Computed values

Compound	Case	Functional	Remark	Thermodynamic charge transition level ε(+1/0) referenced to the Si0.25Ge0.75 valence band maximum [eV]
interstitial H near the interface of SiO2 on relaxed Si0.25Ge0.75(001)	distance to interface 2 = 2.8 Å, in a-SiO2, CN(Ge) = 1 at q = +1, CN(H) = 1 at q = -1	DFT (r2SCAN)	one site in one model; one charge is only metastable; the defect moves or rebonds away from this site; its depth differs with its charge; the same calculation in HSE06 missed its lab check	-0.13